Relaxed structures from a DFT study of these cases:
- bis(cyclopentadienyl)cobalt adsorbed on a full inhibitor layer of acetylacetone (enol) (bound by Hacac → C5H7O2* + ½ H2; 2.5 per nm²) on bare Ru(0001)
- the reaction CoCp2 → C10H9Co* + H* (by C-H scission; CoCp2 = bis(cyclopentadienyl)cobalt) at a full inhibitor layer of acetylacetone (enol) (bound by Hacac → C5H7O2* + ½ H2; 2.5 per nm²) on bare Ru(0001)
- the reaction [C5H6O2]H* + CoCp2 → [C5H6O2]Co(C5H5)* + CpH (CoCp2 = bis(cyclopentadienyl)cobalt) at a full inhibitor layer of acetylacetone (enol) (bound by Hacac → C5H7O2* + ½ H2; 2.5 per nm²) on bare Ru(0001)
- bis(cyclopentadienyl)cobalt adsorbed on a full inhibitor layer of acetylacetone (enol) (bound by Hacac → C5H7O2* + ½ H2; 2.5 per nm²), less one molecule per cell, on bare Ru(0001)
- the reaction CoCp2 → C10H9Co* + H* (by C-H scission; CoCp2 = bis(cyclopentadienyl)cobalt) at a full inhibitor layer of acetylacetone (enol) (bound by Hacac → C5H7O2* + ½ H2; 2.5 per nm²), less one molecule per cell, on bare Ru(0001)
- the reaction [C5H6O2]H* + CoCp2 → [C5H6O2]Co(C5H5)* + CpH (CoCp2 = bis(cyclopentadienyl)cobalt) at a full inhibitor layer of acetylacetone (enol) (bound by Hacac → C5H7O2* + ½ H2; 2.5 per nm²), less one molecule per cell, on bare Ru(0001)

They can include metastable forms and reference structures, such as a clean host or a free molecule. Learned potentials proposed many of the starting structures, and made any amorphous part.

A slab (C30CoH38O8Ru100, net moment 1.1 μB), relaxed in r2SCAN+rVV10 with the first 50 atoms held:
177
Lattice="13.485 0 0 -6.7425 11.6784 0 0 0 27.5" pbc="T T F"
Ru 0 1.557 6
Ru 2.697 1.557 6
Ru 5.394 1.557 6
Ru 8.091 1.557 6
Ru 10.788 1.557 6
Ru -1.349 3.893 6
Ru 1.348 3.893 6
Ru 4.045 3.893 6
Ru 6.742 3.893 6
Ru 9.439 3.893 6
Ru -2.697 6.229 6
Ru 0 6.229 6
Ru 2.697 6.229 6
Ru 5.394 6.229 6
Ru 8.091 6.229 6
Ru -4.046 8.564 6
Ru -1.349 8.564 6
Ru 1.348 8.564 6
Ru 4.045 8.564 6
Ru 6.742 8.564 6
Ru -5.394 10.9 6
Ru -2.697 10.9 6
Ru 0 10.9 6
Ru 2.697 10.9 6
Ru 5.394 10.9 6
Ru 1.348 0.779 8.126
Ru 4.045 0.779 8.126
Ru 6.742 0.779 8.126
Ru 9.439 0.779 8.126
Ru 12.136 0.779 8.126
Ru 0 3.114 8.126
Ru 2.697 3.114 8.126
Ru 5.394 3.114 8.126
Ru 8.091 3.114 8.126
Ru 10.788 3.114 8.126
Ru -1.349 5.45 8.126
Ru 1.348 5.45 8.126
Ru 4.045 5.45 8.126
Ru 6.742 5.45 8.126
Ru 9.439 5.45 8.126
Ru -2.697 7.786 8.126
Ru 0 7.786 8.126
Ru 2.697 7.786 8.126
Ru 5.394 7.786 8.126
Ru 8.091 7.786 8.126
Ru -4.046 10.121 8.126
Ru -1.349 10.121 8.126
Ru 1.348 10.121 8.126
Ru 4.045 10.121 8.126
Ru 6.742 10.121 8.126
Ru 0.018 1.566 10.238
Ru 5.408 1.554 10.235
Ru 10.785 1.571 10.231
Ru -1.355 3.888 10.237
Ru 1.36 3.905 10.244
Ru 9.446 3.894 10.247
Ru -2.7 6.219 10.247
Ru 5.399 6.214 10.242
Ru -1.346 8.572 10.246
Ru 1.345 8.564 10.242
Ru -0.009 10.909 10.241
Ru 2.695 10.909 10.244
Ru 5.398 10.882 10.235
Ru 2.685 1.558 10.251
Ru 8.1 1.556 10.262
Ru 4.036 3.897 10.254
Ru 6.746 3.886 10.258
Ru 0.017 6.223 10.26
Ru 2.713 6.21 10.251
Ru 8.095 6.236 10.271
Ru 4.046 8.549 10.254
Ru -4.05 8.562 10.253
Ru 6.741 8.562 10.266
Ru -5.402 10.898 10.266
Ru -2.698 10.885 10.258
Ru 1.311 0.776 12.34
Ru 4.021 0.805 12.256
Ru 9.524 0.791 12.327
Ru 12.148 0.764 12.251
Ru 0.013 3.125 12.262
Ru 2.715 3.058 12.334
Ru 5.451 3.108 12.263
Ru 8.085 3.121 12.298
Ru -1.33 5.433 12.266
Ru 6.752 5.404 12.28
Ru 9.467 5.423 12.345
Ru -2.654 7.772 12.27
Ru -0.02 7.78 12.258
Ru 2.671 7.79 12.283
Ru 5.389 7.761 12.31
Ru -4.049 10.11 12.324
Ru 1.352 10.134 12.278
Ru 4.049 10.112 12.306
Ru 6.728 10.121 12.277
Ru 6.723 0.792 12.372
Ru 10.798 3.115 12.37
Ru 1.306 5.458 12.365
Ru 8.066 7.791 12.362
Ru -1.319 10.125 12.372
Ru 4.102 5.383 12.468
H 12.186 0.904 14.059
H 3.768 0.968 14.111
C 11.031 1.099 14.137
C 3.392 2.049 14.181
H 1.937 9.826 14.304
C 2.311 6.304 14.446
C -3.983 6.993 14.41
O 2.523 7.619 14.384
C -0.318 9.721 14.439
C 4.221 10.301 14.441
C 7.509 0.13 14.45
C 6.117 0.362 14.497
O 1.293 1.034 14.518
C 10.819 2.536 14.46
C 3.476 5.446 14.542
C 9.638 5.589 14.499
C 1.001 5.761 14.545
C 4.818 5.918 14.453
O 5.044 7.326 14.505
O -2.811 7.726 14.452
H -3.126 8.709 14.533
O -4.098 9.831 14.495
H 5.304 10.225 14.505
C -1.314 10.744 14.497
H 4.108 7.702 14.565
C 8.283 7.728 14.584
C 0.999 10.359 14.559
H 8.217 0.894 14.71
H 4.158 2.606 14.723
H 6.874 5.227 14.655
H -2.875 5.273 14.848
H 0.208 6.458 14.809
H -0.492 8.7 14.763
C -5.179 9.131 14.753
H 5.699 1.252 14.943
H -0.566 2.865 14.857
H 8.827 5.032 14.949
H -2.292 10.62 14.936
C 3.803 11.633 14.875
C 2.187 1.856 14.958
H 3.311 4.465 14.96
H 0.908 4.778 14.997
H 7.437 7.204 15.002
O 9.557 2.759 15.097
H 3.769 9.539 15.082
H 5.661 4.113 15.244
C 5.905 5.173 15.169
H 6.993 10.749 15.186
C -1.539 3.13 15.289
H -1.577 4.217 15.352
C 7.284 9.79 15.607
H 9.454 2.028 15.734
H 6.418 9.155 15.775
O 9.786 0.119 15.9
H 0.383 0.852 15.922
C 2.031 2.465 16.244
H 6.039 5.586 16.178
H 11.905 2.727 16.309
Co 1.78 10.466 16.439
H 2.763 3.193 16.566
H -5.718 10.003 16.569
H 1.11 7.78 16.771
O 0.213 1.1 16.869
C 1.083 2.067 17.143
C 1.257 8.692 17.33
H -0.772 9.65 17.268
C 0.258 9.693 17.588
H 3.428 8.62 17.848
C 2.48 9.134 17.89
C 0.866 10.75 18.312
C 0.934 2.634 18.505
C 2.242 10.423 18.463
H -0.054 3.092 18.6
H 0.388 11.661 18.639
H 1.695 3.384 18.709
H 2.994 11.065 18.896
H 0.991 1.84 19.252

A slab (C30CoH38O8Ru100, net moment 1.2 μB), relaxed in r2SCAN+rVV10 with the first 50 atoms held:
177
Lattice="13.485 0 0 -6.7425 11.6784 0 0 0 27.5" pbc="T T F"
Ru 0 1.557 6
Ru 2.697 1.557 6
Ru 5.394 1.557 6
Ru 8.091 1.557 6
Ru 10.788 1.557 6
Ru -1.349 3.893 6
Ru 1.348 3.893 6
Ru 4.045 3.893 6
Ru 6.742 3.893 6
Ru 9.439 3.893 6
Ru -2.697 6.229 6
Ru 0 6.229 6
Ru 2.697 6.229 6
Ru 5.394 6.229 6
Ru 8.091 6.229 6
Ru -4.046 8.564 6
Ru -1.349 8.564 6
Ru 1.348 8.564 6
Ru 4.045 8.564 6
Ru 6.742 8.564 6
Ru -5.394 10.9 6
Ru -2.697 10.9 6
Ru 0 10.9 6
Ru 2.697 10.9 6
Ru 5.394 10.9 6
Ru 1.348 0.779 8.126
Ru 4.045 0.779 8.126
Ru 6.742 0.779 8.126
Ru 9.439 0.779 8.126
Ru 12.136 0.779 8.126
Ru 0 3.114 8.126
Ru 2.697 3.114 8.126
Ru 5.394 3.114 8.126
Ru 8.091 3.114 8.126
Ru 10.788 3.114 8.126
Ru -1.349 5.45 8.126
Ru 1.348 5.45 8.126
Ru 4.045 5.45 8.126
Ru 6.742 5.45 8.126
Ru 9.439 5.45 8.126
Ru -2.697 7.786 8.126
Ru 0 7.786 8.126
Ru 2.697 7.786 8.126
Ru 5.394 7.786 8.126
Ru 8.091 7.786 8.126
Ru -4.046 10.121 8.126
Ru -1.349 10.121 8.126
Ru 1.348 10.121 8.126
Ru 4.045 10.121 8.126
Ru 6.742 10.121 8.126
Ru 0.001 1.553 10.244
Ru 2.682 1.558 10.243
Ru 5.398 1.56 10.244
Ru 1.355 3.898 10.24
Ru 2.709 6.218 10.247
Ru 5.395 6.224 10.239
Ru 1.351 8.574 10.247
Ru -2.695 10.894 10.248
Ru 0.014 10.913 10.242
Ru 2.714 10.903 10.227
Ru 5.381 10.901 10.25
Ru 10.786 1.549 10.256
Ru 8.1 1.551 10.262
Ru -1.343 3.893 10.252
Ru 4.03 3.898 10.255
Ru 6.75 3.894 10.255
Ru 9.443 3.896 10.259
Ru -2.704 6.226 10.251
Ru 0.011 6.218 10.259
Ru 8.096 6.235 10.259
Ru -4.047 8.554 10.25
Ru -1.347 8.567 10.251
Ru 4.045 8.558 10.266
Ru 6.743 8.559 10.277
Ru -5.4 10.899 10.256
Ru 1.314 0.773 12.315
Ru 4.027 0.796 12.287
Ru 6.7 0.787 12.295
Ru 12.139 0.773 12.278
Ru 2.723 3.043 12.339
Ru -0.006 3.106 12.271
Ru 5.415 3.124 12.252
Ru 8.092 3.117 12.32
Ru 10.847 3.104 12.279
Ru -1.326 5.43 12.273
Ru 6.749 5.426 12.275
Ru -2.649 7.78 12.299
Ru -0.008 7.781 12.255
Ru 2.675 7.815 12.298
Ru 5.371 7.767 12.318
Ru -4.017 10.121 12.282
Ru -1.342 10.132 12.263
Ru 1.308 10.106 12.319
Ru 4.056 10.13 12.284
Ru 6.691 10.128 12.319
Ru 9.479 5.429 12.355
Ru 1.31 5.461 12.363
Ru 8.078 7.788 12.38
Ru 9.49 0.807 12.465
Ru 4.098 5.388 12.457
H 3.884 0.939 14.171
C 3.387 1.985 14.198
H 6.555 10.614 14.19
O 6.77 0.689 14.408
O 1.325 0.846 14.404
C 4.824 5.885 14.444
O 2.579 7.617 14.404
O -2.794 7.758 14.425
C 8.2 9.076 14.388
O -4.115 9.83 14.443
C 9.408 1.752 14.453
O 8.309 2.654 14.509
H 11.049 3.192 14.54
C 3.478 5.424 14.536
C 9.742 5.577 14.529
C 0.999 5.815 14.536
C 2.331 6.306 14.454
C -3.891 6.996 14.463
O 5.054 7.29 14.516
C 8.309 7.663 14.539
H -3.373 9.105 14.531
C 0.778 10.101 14.452
C 1.04 11.503 14.45
C 9.127 0.355 14.568
H 7.506 2.032 14.581
H 6.883 5.167 14.593
H 4.106 7.665 14.58
H -0.255 9.845 14.708
H 4.084 2.584 14.788
H 0.243 6.553 14.799
C 2.105 1.743 14.877
H 3.303 4.437 14.933
H -2.754 5.276 14.868
H 1.516 9.442 14.899
C 7 9.807 14.857
H 0.854 4.834 14.98
H 8.936 5.009 14.983
H 7.47 7.139 14.973
H 3.147 11.38 14.974
C 10.627 2.338 15.099
C 5.918 5.114 15.122
H 6.214 9.11 15.127
H 11.418 1.593 15.198
H 5.661 4.056 15.181
H 7.271 10.448 15.704
C 1.763 2.472 16.054
H 10.365 2.727 16.092
H 6.078 5.503 16.136
H 4.481 10.151 16.215
H 2.354 3.354 16.265
H -3.622 11.358 16.465
C 0.82 2.145 17.009
O 0.129 1.042 17.056
H -4.572 8.945 17.15
C 4.717 10.595 17.174
H 10.076 0.579 17.266
C -3.944 11.063 17.452
C 4.119 11.668 17.719
C -4.467 9.799 17.803
H 6.131 9.084 18.019
C 0.562 3.106 18.137
H -0.492 3.4 18.115
H 1.173 4.005 18.075
C 5.763 10.102 18.064
Co -5.984 11.281 18.105
C 2.755 0.223 18.605
H 3.056 1.259 18.631
C 11.458 0.294 19.057
H 11.794 1.331 19.139
H 0.734 2.609 19.097
C -4.865 9.868 19.169
C 5.817 10.945 19.195
H 8.148 9.074 19.729
C -4.543 11.165 19.674
H 10.72 0.145 19.858
H 6.132 10.618 20.178
H -4.718 11.519 20.678

A slab (C25CoH32O8Ru100, net moment 1 μB), relaxed in r2SCAN+rVV10 with the first 50 atoms held:
166
Lattice="13.485 0 0 -6.7425 11.6784 0 0 0 27.5" pbc="T T F"
Ru 0 1.557 6
Ru 2.697 1.557 6
Ru 5.394 1.557 6
Ru 8.091 1.557 6
Ru 10.788 1.557 6
Ru -1.349 3.893 6
Ru 1.348 3.893 6
Ru 4.045 3.893 6
Ru 6.742 3.893 6
Ru 9.439 3.893 6
Ru -2.697 6.229 6
Ru 0 6.229 6
Ru 2.697 6.229 6
Ru 5.394 6.229 6
Ru 8.091 6.229 6
Ru -4.046 8.564 6
Ru -1.349 8.564 6
Ru 1.348 8.564 6
Ru 4.045 8.564 6
Ru 6.742 8.564 6
Ru -5.394 10.9 6
Ru -2.697 10.9 6
Ru 0 10.9 6
Ru 2.697 10.9 6
Ru 5.394 10.9 6
Ru 1.348 0.779 8.126
Ru 4.045 0.779 8.126
Ru 6.742 0.779 8.126
Ru 9.439 0.779 8.126
Ru 12.136 0.779 8.126
Ru 0 3.114 8.126
Ru 2.697 3.114 8.126
Ru 5.394 3.114 8.126
Ru 8.091 3.114 8.126
Ru 10.788 3.114 8.126
Ru -1.349 5.45 8.126
Ru 1.348 5.45 8.126
Ru 4.045 5.45 8.126
Ru 6.742 5.45 8.126
Ru 9.439 5.45 8.126
Ru -2.697 7.786 8.126
Ru 0 7.786 8.126
Ru 2.697 7.786 8.126
Ru 5.394 7.786 8.126
Ru 8.091 7.786 8.126
Ru -4.046 10.121 8.126
Ru -1.349 10.121 8.126
Ru 1.348 10.121 8.126
Ru 4.045 10.121 8.126
Ru 6.742 10.121 8.126
Ru -0.001 1.554 10.242
Ru 2.683 1.558 10.238
Ru 5.399 1.561 10.242
Ru 1.357 3.899 10.24
Ru 2.709 6.219 10.247
Ru 5.396 6.225 10.239
Ru 1.351 8.574 10.246
Ru -2.697 10.892 10.246
Ru 0.014 10.913 10.241
Ru 2.715 10.902 10.225
Ru 10.784 1.55 10.256
Ru 8.103 1.551 10.264
Ru -1.344 3.892 10.252
Ru 4.033 3.899 10.253
Ru 6.752 3.894 10.257
Ru 9.442 3.896 10.258
Ru -2.705 6.227 10.251
Ru 0.011 6.217 10.259
Ru 8.095 6.239 10.262
Ru -4.049 8.554 10.253
Ru -1.348 8.567 10.25
Ru 4.045 8.557 10.268
Ru 6.743 8.56 10.279
Ru -5.401 10.898 10.254
Ru 5.381 10.9 10.251
Ru 1.314 0.778 12.305
Ru 4.031 0.794 12.28
Ru 6.7 0.787 12.294
Ru 12.137 0.778 12.279
Ru 2.726 3.046 12.336
Ru -0.011 3.105 12.27
Ru 5.416 3.124 12.251
Ru 8.097 3.113 12.326
Ru 10.846 3.104 12.276
Ru -1.328 5.428 12.273
Ru 6.75 5.426 12.277
Ru -2.65 7.779 12.299
Ru -0.007 7.78 12.253
Ru 2.675 7.814 12.299
Ru 5.372 7.771 12.32
Ru -4.022 10.12 12.285
Ru -1.343 10.132 12.263
Ru 1.304 10.105 12.316
Ru 4.058 10.131 12.285
Ru 6.688 10.134 12.316
Ru 9.479 5.428 12.357
Ru 1.309 5.46 12.365
Ru 8.074 7.8 12.393
Ru 9.494 0.807 12.48
Ru 4.1 5.389 12.456
H 3.927 0.911 14.138
C 3.441 1.97 14.178
H 6.606 10.614 14.279
O 6.746 0.673 14.41
O 1.331 0.903 14.379
C 4.831 5.885 14.44
O 2.578 7.613 14.406
O -2.785 7.753 14.424
C 8.201 9.063 14.435
C 0.727 10.077 14.438
C 1.008 11.476 14.448
C 9.401 1.706 14.477
O 8.313 2.628 14.523
C 3.486 5.423 14.534
C 9.754 5.569 14.529
C 1.007 5.804 14.541
C 2.336 6.301 14.456
C -3.881 6.988 14.467
O 5.061 7.289 14.514
H -3.371 9.103 14.531
O -4.117 9.822 14.454
C 9.101 0.311 14.572
H 7.503 2.021 14.59
H 6.89 5.158 14.588
H 4.117 7.667 14.585
C 8.318 7.652 14.56
H 11.012 3.149 14.697
H -0.313 9.832 14.677
H 4.15 2.551 14.772
H 0.246 6.535 14.81
C 2.167 1.748 14.854
H 3.315 4.432 14.926
H -2.738 5.267 14.858
H 1.45 9.403 14.887
C 7.016 9.804 14.946
H 0.868 4.821 14.981
H 8.953 4.998 14.989
H 7.483 7.119 14.99
H 3.106 11.325 14.992
C 5.926 5.114 15.119
H 11.4 1.51 15.225
C 10.603 2.255 15.186
H 5.665 4.057 15.183
H 6.211 9.12 15.197
H 7.313 10.406 15.812
C 1.873 2.454 16.09
H 6.089 5.507 16.131
H 10.319 2.541 16.207
H -2.326 11.262 16.157
H 2.477 3.325 16.316
O 0.246 1.013 16.923
C 0.724 2.222 16.914
C -2.858 11.435 17.081
Co 2.108 0.802 17.205
H -4.229 9.683 17.248
H -0.747 3.688 17.294
H 4.679 1.743 17.727
C -3.861 10.614 17.653
C 0.132 3.272 17.796
C 4.02 0.908 17.919
H 0.83 4.091 17.97
H -0.192 2.84 18.742
C -4.32 11.249 18.853
C 3.149 0.77 19.041
H -5.118 10.888 19.484
H 3.025 1.478 19.845

A slab (C25CoH31O6Ru100, net moment 0.5 μB), relaxed in r2SCAN+rVV10 with the first 50 atoms held:
163
Lattice="13.485 0 0 -6.7425 11.6784 0 0 0 27.5" pbc="T T F"
Ru 0 1.557 6
Ru 2.697 1.557 6
Ru 5.394 1.557 6
Ru 8.091 1.557 6
Ru 10.788 1.557 6
Ru -1.349 3.893 6
Ru 1.348 3.893 6
Ru 4.045 3.893 6
Ru 6.742 3.893 6
Ru 9.439 3.893 6
Ru -2.697 6.229 6
Ru 0 6.229 6
Ru 2.697 6.229 6
Ru 5.394 6.229 6
Ru 8.091 6.229 6
Ru -4.046 8.564 6
Ru -1.349 8.564 6
Ru 1.348 8.564 6
Ru 4.045 8.564 6
Ru 6.742 8.564 6
Ru -5.394 10.9 6
Ru -2.697 10.9 6
Ru 0 10.9 6
Ru 2.697 10.9 6
Ru 5.394 10.9 6
Ru 1.348 0.779 8.126
Ru 4.045 0.779 8.126
Ru 6.742 0.779 8.126
Ru 9.439 0.779 8.126
Ru 12.136 0.779 8.126
Ru 0 3.114 8.126
Ru 2.697 3.114 8.126
Ru 5.394 3.114 8.126
Ru 8.091 3.114 8.126
Ru 10.788 3.114 8.126
Ru -1.349 5.45 8.126
Ru 1.348 5.45 8.126
Ru 4.045 5.45 8.126
Ru 6.742 5.45 8.126
Ru 9.439 5.45 8.126
Ru -2.697 7.786 8.126
Ru 0 7.786 8.126
Ru 2.697 7.786 8.126
Ru 5.394 7.786 8.126
Ru 8.091 7.786 8.126
Ru -4.046 10.121 8.126
Ru -1.349 10.121 8.126
Ru 1.348 10.121 8.126
Ru 4.045 10.121 8.126
Ru 6.742 10.121 8.126
Ru -1.344 3.894 10.245
Ru 1.356 3.898 10.243
Ru 4.045 3.894 10.24
Ru 2.706 6.222 10.244
Ru 5.4 6.227 10.237
Ru -1.354 8.569 10.246
Ru 1.352 8.573 10.247
Ru -5.398 10.9 10.247
Ru 0.011 10.914 10.243
Ru 2.713 10.905 10.225
Ru 0.003 1.555 10.254
Ru 2.694 1.556 10.251
Ru 5.391 1.561 10.255
Ru 8.099 1.55 10.264
Ru 10.786 1.553 10.251
Ru 6.748 3.894 10.254
Ru 9.438 3.898 10.256
Ru -2.711 6.23 10.251
Ru 0.008 6.219 10.257
Ru 8.091 6.241 10.257
Ru -4.055 8.558 10.259
Ru 4.043 8.559 10.274
Ru 6.745 8.565 10.277
Ru -2.705 10.906 10.254
Ru 5.381 10.904 10.257
Ru 1.323 0.809 12.292
Ru 4.021 0.817 12.306
Ru 6.694 0.779 12.301
Ru 12.168 0.774 12.293
Ru 0.013 3.085 12.287
Ru 2.698 3.083 12.278
Ru 5.381 3.101 12.269
Ru 8.091 3.111 12.323
Ru 10.839 3.107 12.274
Ru -1.332 5.434 12.269
Ru 6.751 5.426 12.277
Ru -2.655 7.78 12.298
Ru -0.015 7.792 12.251
Ru 2.672 7.808 12.303
Ru 5.376 7.775 12.327
Ru -4.039 10.141 12.305
Ru -1.353 10.132 12.259
Ru 1.306 10.101 12.319
Ru 4.07 10.132 12.291
Ru 6.695 10.154 12.298
Ru 4.094 5.379 12.426
Ru 9.48 5.422 12.351
Ru 1.3 5.458 12.367
Ru 9.501 0.807 12.469
Ru 8.057 7.839 12.454
O 6.784 0.634 14.417
C 4.799 5.81 14.425
C 2.307 6.236 14.443
O 2.56 7.549 14.406
O -2.758 7.714 14.421
C 8.173 8.948 14.442
C 1.057 11.448 14.448
C 9.415 1.707 14.46
O 8.315 2.613 14.523
C 3.45 5.345 14.501
C 9.832 5.507 14.514
C 0.976 5.75 14.546
C -3.834 6.922 14.471
O 5.036 7.209 14.533
H -3.389 9.066 14.537
O -4.151 9.756 14.469
C 0.796 10.048 14.457
C 9.141 0.306 14.56
H 7.515 1.99 14.578
H 6.865 5.099 14.56
C 8.351 7.541 14.588
H 4.093 7.591 14.593
H 6.694 10.549 14.607
H 11.037 3.149 14.666
H -0.236 9.784 14.708
H -2.486 11.669 14.735
H -2.648 5.222 14.819
H 0.221 6.483 14.822
H 1.6 0.41 14.911
H 3.275 4.342 14.873
H 1.538 9.386 14.89
H 0.837 4.762 14.973
H 9.048 4.916 14.98
H 7.547 6.977 15.039
H 3.162 11.332 14.973
H 5.63 3.951 15.053
C 5.89 5.01 15.07
C 7.032 9.637 15.128
C 3.771 0.834 15.208
H 11.408 1.516 15.202
C 10.617 2.265 15.164
H 6.186 8.965 15.234
C 2.368 1.034 15.346
C 4.416 1.796 16.038
H 6.038 5.337 16.108
H 7.374 9.959 16.12
H 5.481 1.854 16.201
C 2.149 2.177 16.175
H 10.335 2.568 16.181
H 1.185 2.583 16.444
C 3.418 2.649 16.608
H -3.829 9.609 17.146
Co 3.151 0.735 17.234
H 3.595 3.481 17.273
C -3.739 10.436 17.833
H -1.534 10.679 18.043
H -5.865 11.065 18.157
C -2.53 11.004 18.3
C -4.816 11.218 18.358
C 3.884 0.445 19.134
C 2.471 0.554 19.197
H 4.593 1.1 19.617
H 1.911 1.312 19.722

A slab (C25CoH31O6Ru100, net moment 0.5 μB), relaxed in r2SCAN+rVV10 with the first 50 atoms held:
163
Lattice="13.485 0 0 -6.7425 11.6784 0 0 0 27.5" pbc="T T F"
Ru 0 1.557 6
Ru 2.697 1.557 6
Ru 5.394 1.557 6
Ru 8.091 1.557 6
Ru 10.788 1.557 6
Ru -1.349 3.893 6
Ru 1.348 3.893 6
Ru 4.045 3.893 6
Ru 6.742 3.893 6
Ru 9.439 3.893 6
Ru -2.697 6.229 6
Ru 0 6.229 6
Ru 2.697 6.229 6
Ru 5.394 6.229 6
Ru 8.091 6.229 6
Ru -4.046 8.564 6
Ru -1.349 8.564 6
Ru 1.348 8.564 6
Ru 4.045 8.564 6
Ru 6.742 8.564 6
Ru -5.394 10.9 6
Ru -2.697 10.9 6
Ru 0 10.9 6
Ru 2.697 10.9 6
Ru 5.394 10.9 6
Ru 1.348 0.779 8.126
Ru 4.045 0.779 8.126
Ru 6.742 0.779 8.126
Ru 9.439 0.779 8.126
Ru 12.136 0.779 8.126
Ru 0 3.114 8.126
Ru 2.697 3.114 8.126
Ru 5.394 3.114 8.126
Ru 8.091 3.114 8.126
Ru 10.788 3.114 8.126
Ru -1.349 5.45 8.126
Ru 1.348 5.45 8.126
Ru 4.045 5.45 8.126
Ru 6.742 5.45 8.126
Ru 9.439 5.45 8.126
Ru -2.697 7.786 8.126
Ru 0 7.786 8.126
Ru 2.697 7.786 8.126
Ru 5.394 7.786 8.126
Ru 8.091 7.786 8.126
Ru -4.046 10.121 8.126
Ru -1.349 10.121 8.126
Ru 1.348 10.121 8.126
Ru 4.045 10.121 8.126
Ru 6.742 10.121 8.126
Ru -1.345 3.894 10.245
Ru 1.356 3.898 10.244
Ru 4.046 3.895 10.239
Ru 2.706 6.222 10.245
Ru 5.399 6.227 10.237
Ru -1.353 8.569 10.245
Ru 1.352 8.573 10.246
Ru -5.398 10.902 10.245
Ru 0.01 10.913 10.242
Ru 2.713 10.905 10.225
Ru 0.003 1.554 10.254
Ru 2.694 1.556 10.253
Ru 5.391 1.561 10.256
Ru 8.099 1.55 10.263
Ru 10.786 1.554 10.251
Ru 6.747 3.893 10.255
Ru 9.439 3.898 10.256
Ru -2.711 6.23 10.252
Ru 0.008 6.219 10.258
Ru 8.091 6.241 10.258
Ru -4.054 8.557 10.258
Ru 4.043 8.559 10.274
Ru 6.744 8.565 10.277
Ru -2.704 10.906 10.253
Ru 5.382 10.904 10.257
Ru 1.319 0.81 12.291
Ru 4.021 0.819 12.315
Ru 6.697 0.779 12.298
Ru 12.168 0.772 12.291
Ru 0.013 3.085 12.286
Ru 2.696 3.087 12.277
Ru 5.384 3.105 12.269
Ru 8.091 3.111 12.322
Ru 10.839 3.107 12.274
Ru -1.331 5.434 12.27
Ru 6.75 5.426 12.277
Ru -2.654 7.78 12.297
Ru -0.015 7.793 12.251
Ru 2.672 7.807 12.304
Ru 5.375 7.776 12.326
Ru -4.04 10.138 12.298
Ru -1.351 10.127 12.257
Ru 1.308 10.1 12.321
Ru 4.071 10.131 12.29
Ru 6.695 10.154 12.299
Ru 4.094 5.379 12.43
Ru 9.481 5.423 12.352
Ru 1.301 5.456 12.367
Ru 9.502 0.808 12.466
Ru 8.058 7.837 12.451
O 6.794 0.625 14.412
C 4.808 5.822 14.423
C 2.314 6.229 14.446
O 2.558 7.544 14.406
O -2.76 7.72 14.422
C 8.175 8.961 14.441
C 1.072 11.445 14.448
C 9.419 1.713 14.456
O 8.315 2.614 14.521
H 6.879 5.119 14.541
C 3.463 5.346 14.508
C 9.825 5.516 14.516
C 0.986 5.735 14.549
C -3.838 6.931 14.471
O 5.035 7.223 14.528
H -3.386 9.069 14.527
O -4.147 9.763 14.457
C 0.818 10.045 14.465
H 4.249 0.051 14.563
C 9.152 0.311 14.56
H 7.519 1.985 14.572
H 11.04 3.161 14.643
H 4.089 7.597 14.59
C 8.349 7.554 14.587
H 6.689 10.559 14.6
H -0.211 9.774 14.718
H -2.657 5.228 14.824
H 0.226 6.462 14.828
H 1.601 0.389 14.943
H 3.296 4.344 14.888
H 1.567 9.389 14.896
H 0.855 4.745 14.974
H 9.039 4.927 14.981
H 7.543 6.994 15.04
H 3.177 11.343 14.974
C 3.774 0.881 15.079
H 5.654 3.976 15.065
C 5.91 5.035 15.064
C 7.038 9.655 15.13
H 11.412 1.534 15.199
C 10.62 2.282 15.152
H 6.195 8.98 15.251
C 2.381 1.016 15.351
C 4.453 1.819 15.911
H 5.524 1.898 15.999
H 6.07 5.376 16.096
H 7.386 9.992 16.115
H 10.339 2.598 16.165
C 2.194 2.107 16.251
H 1.244 2.464 16.621
C 3.478 2.606 16.603
H -3.764 9.536 16.987
Co 3.335 0.655 17.15
H 3.683 3.41 17.294
H -1.313 10.492 17.515
C -3.528 10.329 17.679
C -2.237 10.833 17.957
H -5.545 10.996 18.392
C -4.473 11.114 18.416
C 4.363 0.247 18.875
C 2.985 0.389 19.192
H 5.167 0.856 19.256
H 2.554 1.136 19.839
